First-principles data

We ran r2SCAN+rVV10 on arsenic(III) selenide [No. 164] and found that its per cent change in a-axis length for a unit-cell volume change of 1 per cent is 0.18 and its percentage lattice strain Δc/c at 1% volume dilatation is 0.65. We ran DFT (r2SCAN) on YNi3 [R-3m] and found that its per cent change in a-axis length for a unit-cell volume change of 1 per cent is 0.33 and its percentage lattice strain Δc/c at 1% volume dilatation is 0.34. When scheelite-type potassium metaperiodate is calculated with DFT (r2SCAN), the per cent change in a-axis length for a unit-cell volume change of 1 per cent is 0.31 and the percentage lattice strain Δc/c at 1% volume dilatation is 0.38. When Ca3Cu2Zn2P4 [No. 164] is calculated with DFT (r2SCAN), the per cent change in a-axis length for a unit-cell volume change of 1 per cent is 0.26 and the percentage lattice strain Δc/c at 1% volume dilatation is 0.47. When BaIr2In9 [No. 191] is calculated with DFT (r2SCAN), the per cent change in a-axis length for a unit-cell volume change of 1 per cent is 0.25 and the percentage lattice strain Δc/c at 1% volume dilatation is 0.50. When Ca2InN [Cmcm] is calculated with DFT (r2SCAN), the per cent change in a-axis length for a unit-cell volume change of 1 per cent is 0.30, the percentage b-axis strain at 1% volumetric strain is 0.47 and the percentage lattice strain Δc/c at 1% volume dilatation is 0.22. When BaNiSn3 [No. 107] is calculated with DFT (r2SCAN), the per cent change in a-axis length for a unit-cell volume change of 1 per cent is 0.33 and the percentage lattice strain Δc/c at 1% volume dilatation is 0.34. We ran DFT (r2SCAN) on Mo5Ge3C [P63/mcm] and found that its per cent change in a-axis length for a unit-cell volume change of 1 per cent is 0.31 and its percentage lattice strain Δc/c at 1% volume dilatation is 0.38. We ran DFT (r2SCAN) on NdNi2Al3 [P6/mmm] and found that its per cent change in a-axis length for a unit-cell volume change of 1 per cent is 0.37 and its percentage lattice strain Δc/c at 1% volume dilatation is 0.27. When AgCu2SbSe4 [No. 121] is calculated with DFT (r2SCAN), the per cent change in a-axis length for a unit-cell volume change of 1 per cent is 0.33 and the percentage lattice strain Δc/c at 1% volume dilatation is 0.35. We ran DFT (r2SCAN) on MnCr2Se4 [C2/m] and found that its per cent change in a-axis length for a unit-cell volume change of 1 per cent is 0.45, its percentage b-axis strain at 1% volumetric strain is 0.25 and its percentage lattice strain Δc/c at 1% volume dilatation is 0.29. We ran r2SCAN+rVV10 on AgHg2AlSe4 [No. 121] and found that its per cent change in a-axis length for a unit-cell volume change of 1 per cent is 0.27 and its percentage lattice strain Δc/c at 1% volume dilatation is 0.45. We ran DFT (r2SCAN) on Nb10Si6C [No. 162] and found that its per cent change in a-axis length for a unit-cell volume change of 1 per cent is 0.31 and its percentage lattice strain Δc/c at 1% volume dilatation is 0.38. When InTe2 [No. 12] is calculated with r2SCAN+rVV10, the per cent change in a-axis length for a unit-cell volume change of 1 per cent is 0.27, the percentage b-axis strain at 1% volumetric strain is 0.12 and the percentage lattice strain Δc/c at 1% volume dilatation is 0.61. When Na6CoS4 [No. 186] is calculated with DFT (r2SCAN), the per cent change in a-axis length for a unit-cell volume change of 1 per cent is 0.30 and the percentage lattice strain Δc/c at 1% volume dilatation is 0.41. We ran DFT (r2SCAN) on TaPd5Cu2 [I4/mmm] and found that its per cent change in a-axis length for a unit-cell volume change of 1 per cent is 0.29 and its percentage lattice strain Δc/c at 1% volume dilatation is 0.43. We ran DFT (r2SCAN) on Chevrel-phase lanthanum molybdenum sulfide and found that its per cent change in a-axis length for a unit-cell volume change of 1 per cent is 0.43 and its percentage lattice strain Δc/c at 1% volume dilatation is 0.14. When Sr2YTaO6 [P21/c] is calculated with DFT (r2SCAN), the per cent change in a-axis length for a unit-cell volume change of 1 per cent is 0.32, the percentage b-axis strain at 1% volumetric strain is 0.33 and the percentage lattice strain Δc/c at 1% volume dilatation is 0.33. We ran DFT (r2SCAN) on Zr3Cu4Si4 [Immm] and found that its per cent change in a-axis length for a unit-cell volume change of 1 per cent is 0.30, its percentage b-axis strain at 1% volumetric strain is 0.38 and its percentage lattice strain Δc/c at 1% volume dilatation is 0.33. We ran r2SCAN+rVV10 on Cs2Se3 [No. 36] and found that its per cent change in a-axis length for a unit-cell volume change of 1 per cent is 0.35, its percentage b-axis strain at 1% volumetric strain is 0.20 and its percentage lattice strain Δc/c at 1% volume dilatation is 0.46. When LaNi2B2C [I4/mmm] is calculated with DFT (r2SCAN), the per cent change in a-axis length for a unit-cell volume change of 1 per cent is 0.31 and the percentage lattice strain Δc/c at 1% volume dilatation is 0.38. When ZrFeP [Pnma] is calculated with DFT (r2SCAN), the per cent change in a-axis length for a unit-cell volume change of 1 per cent is 0.28, the percentage b-axis strain at 1% volumetric strain is 0.26 and the percentage lattice strain Δc/c at 1% volume dilatation is 0.45. We ran r2SCAN+rVV10 on Hg2Cd3SeS4 [No. 119] and found that its per cent change in a-axis length for a unit-cell volume change of 1 per cent is 0.33 and its percentage lattice strain Δc/c at 1% volume dilatation is 0.34. We ran r2SCAN+rVV10 on barium disulfide [No. 15] and found that its per cent change in a-axis length for a unit-cell volume change of 1 per cent is 0.28, its percentage b-axis strain at 1% volumetric strain is 0.45 and its percentage lattice strain Δc/c at 1% volume dilatation is 0.26. We ran DFT (r2SCAN) on trirutile magnesium bismuthate and found that its per cent change in a-axis length for a unit-cell volume change of 1 per cent is 0.41 and its percentage lattice strain Δc/c at 1% volume dilatation is 0.19. When GdBiO3 [No. 148] is calculated with DFT (r2SCAN), the per cent change in a-axis length for a unit-cell volume change of 1 per cent is 0.15 and the percentage lattice strain Δc/c at 1% volume dilatation is 0.69. We ran r2SCAN+rVV10 on AgGa2AsSe2 [No. 119] and found that its per cent change in a-axis length for a unit-cell volume change of 1 per cent is 0.36 and its percentage lattice strain Δc/c at 1% volume dilatation is 0.28. When LaRhP [No. 109] is calculated with DFT (r2SCAN), the per cent change in a-axis length for a unit-cell volume change of 1 per cent is 0.39 and the percentage lattice strain Δc/c at 1% volume dilatation is 0.22. When V2CP MAX phase [No. 194] is calculated with DFT (r2SCAN), the per cent change in a-axis length for a unit-cell volume change of 1 per cent is 0.36 and the percentage lattice strain Δc/c at 1% volume dilatation is 0.27. We ran DFT (r2SCAN) on CuGa3P2Se2 [No. 115] and found that its per cent change in a-axis length for a unit-cell volume change of 1 per cent is 0.33 and its percentage lattice strain Δc/c at 1% volume dilatation is 0.33. When CdInSbTe [No. 160] is calculated with r2SCAN+rVV10, the per cent change in a-axis length for a unit-cell volume change of 1 per cent is 0.34 and the percentage lattice strain Δc/c at 1% volume dilatation is 0.32. We ran DFT (r2SCAN) on SrTe3O8 [P42/m] and found that its per cent change in a-axis length for a unit-cell volume change of 1 per cent is 0.41 and its percentage lattice strain Δc/c at 1% volume dilatation is 0.18.